Calculated properties

rhodium interstitial in amorphous Ru$_{50}$Zr$_{50}$, relaxed from the largest voids, mean over sites by r2SCAN (remark: this method missed its lab check; a learned potential made the glass; single hops understate the barrier to diffusion) -> lowest single-hop migration barrier 1.05 eV
copper interstitial in amorphous Ta$_{36}$Si$_{14}$N$_{50}$, relaxed from the largest voids, mean over sites by PBEsol on r²SCAN geometries (remark: the same calculation in r2SCAN missed its lab check; a learned potential made the glass; other atoms move most in some hops; some hops end in hardly any well; the glass settled further at some sites; single hops understate the barrier to diffusion) -> lowest single-hop migration barrier 0.95 eV, solution energy at the saddle point of the lowest-barrier hop, relative to bulk Cu 1.45 eV
rhodium interstitial in amorphous Ru$_{80}$P$_{20}$, relaxed from the largest voids, mean over sites by RPBE on r²SCAN geometries (remark: the same calculation in r2SCAN missed its lab check; a learned potential made the glass; some hops don't start from their lowest state; other atoms move most in some hops; some hops end in hardly any well; single hops understate the barrier to diffusion) -> lowest single-hop migration barrier 0.98 eV
an extra W atom in amorphous Ta2N, relaxed from the largest voids, mean over sites by RPBE on r²SCAN geometries (remark: the same calculation in r2SCAN missed its lab check; a learned potential made the glass; the glass settled further at some sites; a lower path may be missing; single hops understate the barrier to diffusion) -> lowest single-hop migration barrier 1.90 eV, solution energy at the saddle point of the lowest-barrier hop, relative to bulk W 2.48 eV
indium interstitial in amorphous Ru$_{50}$Ta$_{50}$, relaxed from the largest voids, mean over sites by RPBE on r²SCAN geometries (remark: the same calculation in r2SCAN missed its lab check; a learned potential made the glass; some hops don't start from their lowest state; single hops understate the barrier to diffusion) -> lowest single-hop migration barrier 1.55 eV
gold interstitial in amorphous Ta$_{36}$Si$_{14}$N$_{50}$, relaxed from the largest voids, mean over sites by r2SCAN (remark: this method missed its lab check; a learned potential made the glass; the glass settled further at some sites; other atoms move most in some hops; single hops understate the barrier to diffusion) -> lowest single-hop migration barrier 1.37 eV, solution energy at the saddle point of the lowest-barrier hop, relative to bulk Au 2.77 eV
tungsten interstitial in amorphous TaB$_{2}$, relaxed from the largest voids, mean over sites by r2SCAN (remark: this method missed its lab check; a learned potential made the glass; the glass settled further at some sites; other atoms move most in some hops; single hops understate the barrier to diffusion) -> lowest single-hop migration barrier 2.93 eV, solution energy at the saddle point of the lowest-barrier hop, relative to bulk W 3.56 eV
an extra Ru atom in amorphous Ta4N5, relaxed from the largest voids, mean over sites by PBEsol on r²SCAN geometries (remark: the same calculation in r2SCAN missed its lab check; a learned potential made the glass; the glass settled further at some sites; single hops understate the barrier to diffusion) -> lowest single-hop migration barrier 1.10 eV, solution energy at the saddle point of the lowest-barrier hop, relative to bulk Ru 1.86 eV
rhodium interstitial in amorphous Ir$_{45}$Ta$_{55}$, relaxed from the largest voids, mean over sites by PBEsol on r²SCAN geometries (remark: the same calculation in r2SCAN missed its lab check; a learned potential made the glass; single hops understate the barrier to diffusion) -> lowest single-hop migration barrier 1.47 eV
an extra Cu atom in amorphous W39Si23N38, relaxed from the largest voids, mean over sites by RPBE on r²SCAN geometries (remark: the same calculation in r2SCAN missed its lab check; a learned potential made the glass; single hops understate the barrier to diffusion) -> lowest single-hop migration barrier 0.83 eV, solution energy at the saddle point of the lowest-barrier hop, relative to bulk Cu 1.25 eV
gold interstitial in amorphous TaN, relaxed from the largest voids, mean over sites by RPBE on r²SCAN geometries (remark: the same calculation in r2SCAN missed its lab check; a learned potential made the glass; a lower path may be missing; single hops understate the barrier to diffusion) -> lowest single-hop migration barrier 2.84 eV, solution energy at the saddle point of the lowest-barrier hop, relative to bulk Au 3.73 eV
potassium interstitial in amorphous TaN, relaxed from the largest voids, mean over sites by r2SCAN (remark: this method missed its lab check; a learned potential made the glass; the glass settled further at some sites; other atoms move most in some hops; single hops understate the barrier to diffusion) -> lowest single-hop migration barrier 2.72 eV, solution energy at the saddle point of the lowest-barrier hop, relative to bulk K 4.97 eV
silicon interstitial in amorphous Ru$_{37}$Ta$_{37}$N$_{26}$, relaxed from the largest voids, mean over sites by PBEsol on r²SCAN geometries (remark: the same calculation in r2SCAN missed its lab check; a learned potential made the glass; other atoms move most in some hops; single hops understate the barrier to diffusion) -> lowest single-hop migration barrier 1.06 eV, solution energy at the saddle point of the lowest-barrier hop, relative to bulk Si 1.36 eV
zirconium interstitial in amorphous Ta$_{4}$N$_{5}$, relaxed from the largest voids, mean over sites by PBEsol on r²SCAN geometries (remark: the same calculation in r2SCAN missed its lab check; a learned potential made the glass; other atoms move most in some hops; the glass settled further at some sites; some hops end in hardly any well; single hops understate the barrier to diffusion) -> lowest single-hop migration barrier 1.96 eV, solution energy at the saddle point of the lowest-barrier hop, relative to bulk Zr 0.20 eV
phosphorus interstitial in amorphous Ta$_{4}$N$_{5}$, relaxed from the largest voids, mean over sites by r2SCAN (remark: this method missed its lab check; a learned potential made the glass; some hops don't start from their lowest state; some hops end in hardly any well; single hops understate the barrier to diffusion) -> lowest single-hop migration barrier 2.10 eV, solution energy at the saddle point of the lowest-barrier hop, relative to bulk P 1.75 eV
indium interstitial in amorphous TiN, relaxed from the largest voids, mean over sites by RPBE on r²SCAN geometries (remark: the same calculation in r2SCAN missed its lab check; a learned potential made the glass; other atoms move most in some hops; the glass settled further at some sites; single hops understate the barrier to diffusion) -> lowest single-hop migration barrier 2.54 eV, solution energy at the saddle point of the lowest-barrier hop, relative to bulk In 4.12 eV